{"compound": "silver indium nitride (AgIn2N)", "space_group": "P4/mmm, No. 123", "method": "MS2", "remark": "doubtful: it includes the strain energy of another functional's geometry", "E_f [eV atom⁻¹]": 0.79}
{"compound": "MgSSeZn", "space_group": "P3m1, No. 156", "method": "LAK", "E_f [eV atom⁻¹]": -1.23}
{"compound": "InCo2Sb", "space_group": "P-6m2", "method": "r2SCAN", "remark": "doubtful: it includes the strain energy of another functional's geometry", "E_f [eV atom⁻¹]": 0.08}
{"compound": "CuCo2Ni intermetallic", "space_group": "P4/mmm, No. 123", "method": "LAK", "remark": "doubtful: it includes the strain energy of another functional's geometry", "E_f [eV atom⁻¹]": 0.13}
{"compound": "lead titanium tin oxide (Pb2TiSnO6)", "space_group": "P4/mmm, No. 123", "method": "r2SCAN", "remark": "doubtful: it includes the strain energy of another functional's geometry", "E_f [eV atom⁻¹]": -2.10}
{"compound": "Ca2GeLaP", "space_group": "P4mm, No. 99", "method": "WC", "E_f [eV atom⁻¹]": -0.48}
{"compound": "magnesium zinc indium oxide (MgZnIn4O8)", "space_group": "F-43m, No. 216", "method": "r2SCAN", "remark": "doubtful: it includes the strain energy of another functional's geometry", "E_f [eV atom⁻¹]": -1.93}
{"compound": "PtIrNiAl intermetallic", "space_group": "R3m, No. 160", "method": "r2SCAN", "remark": "doubtful: it includes the strain energy of another functional's geometry", "E_f [eV atom⁻¹]": -0.27}
{"compound": "magnesium zinc oxide (MgZnO2)", "space_group": "Cm, No. 8", "system": "ordered Cm structure with 50% unlike-atom pairs", "method": "MACE-MPA-0 (machine-learned potential)", "E_f [eV atom⁻¹]": -2.17}
{"compound": "BaSrHf2S6", "space_group": "P-6m2", "method": "RPBE", "remark": "doubtful: it includes the strain energy of another functional's geometry", "E_f [eV atom⁻¹]": -1.82}
{"compound": "MoP", "space_group": "P63/mmc", "method": "LDA", "remark": "doubtful: it includes the strain energy of another functional's geometry", "E_f [eV atom⁻¹]": -0.73}
{"compound": "Pt4S3Se3Te2", "space_group": "P3m1", "method": "MACE-MPA-0 (machine-learned potential)", "remark": "doubtful: it includes the strain energy of another functional's geometry", "E_f [eV atom⁻¹]": 0.08}
{"compound": "CO4Ti", "space_group": "I41/amd, No. 141", "method": "rSCAN", "remark": "doubtful: it includes the strain energy of another functional's geometry", "E_f [eV atom⁻¹]": -2.18}
{"compound": "platinum tungsten selenide (PtWSe4)", "space_group": "P2/m, No. 10", "method": "rev-vdW-DF2", "E_f [eV atom⁻¹]": -0.20}
{"compound": "nickel aluminum bismuth antimonide (Ni4Al2BiSb)", "space_group": "Pm, No. 6", "method": "PET-OMat-S (machine-learned potential)", "E_f [eV atom⁻¹]": -0.23}
{"compound": "Mg14CdSb", "space_group": "P-6m2", "method": "PBEsol", "E_f [eV atom⁻¹]": -0.05}